the gas-phase reaction Ru(EtCp)Me(CO)2 + H2 → Ru(EtCp)H(CO)2 + CH4 was studied in CCSD(T)//PBE0-D3(BJ) (remark: not checked against measurements), where its ΔH(298 K) of reaction equals -80.8 kJ mol⁻¹. Within PW6B95-D3(BJ)//ωB97X-D3(BJ), the vapor-phase conversion of CuCl into Cu(SiH$_2$Cl)Cl$_2$ via SiH$_2$Cl$_2$ oxidative addition (remark: the same calculation in ωB97M-V missed its lab check on transition metals' reaction enthalpies; a species has a lower, rearranged form; a species is a high-lying triplet, not what would really form) is found to have a molar reaction enthalpy Δ$_r$H at T = 298 K of 186.6 kJ mol⁻¹. Within RPBE//PBE0-D3(BJ), the gas-phase reaction Co(iPr-amd)2 → Co(iPr-amd)(CH3) + CH3CH(CH3)NCNCH(CH3)CH3 (iPr-amd: N,N'-diisopropylacetamidinate) (remark: not checked against measurements) is found to have an enthalpy change for the reaction at 298 K of 148.9 kJ mol⁻¹. WO₂Cl₂ + AlH₃ → WH(O)₂Cl + AlH₂Cl (gas-phase ligand exchange) was studied in PW6B95-D3(BJ)//ωB97X-D3(BJ) (remark: not checked against measurements), where its molar reaction enthalpy Δ$_r$H at T = 298 K equals -33.3 kJ mol⁻¹. the gas-phase reaction CH3C(CH2)NH2 → CH3C(CH2)NH + H was studied in RPBE//PBE0-D3(BJ), where its enthalpy change for the reaction at 298 K equals 344.4 kJ mol⁻¹. the gas-phase reaction Al(CH3CH(CH3)O)(CH3)2 + SiH(NH2)3 → AlH(CH3CH(CH3)O)(CH3) + Si(CH3)(NH2)3 (second reactant: a molecular model of a hydride on nitride; surface modeled: silicon nitride) was studied in ωB97M-V//ωB97X-D3(BJ) (remark: not checked against measurements; the pair has a much lower bound form, so the molecule may stay on the site instead), where its molar reaction enthalpy Δ$_r$H at T = 298 K equals -4.1 kJ mol⁻¹, its ΔG of reaction at 100 °C and 1 bar equals 1.6 kJ mol⁻¹, its ΔG of reaction at 200 °C and 1 bar equals 2.7 kJ mol⁻¹, its ΔG of reaction at 300 °C and 1 bar equals 3.7 kJ mol⁻¹ and its ΔG of reaction at 400 °C and 1 bar equals 4.6 kJ mol⁻¹. the gas-phase reaction SnH3(hmds) → SnH2 + SiMe3(NHSiMe3) (hmds: bis(trimethylsilyl)amido) was studied in ωB97M(2)//PBE0-D3(BJ) (remark: not checked against measurements), where its ΔH(298 K) of reaction equals 87.5 kJ mol⁻¹. Within ωB97M(2)//PBE0-D3(BJ), the gas-phase reaction WOF2 → WF2 + O (remark: not checked against measurements; spin-orbit coupling is treated only roughly; a ground state's spin is unsure) is found to have an enthalpy change for the reaction at 298 K of 744.3 kJ mol⁻¹.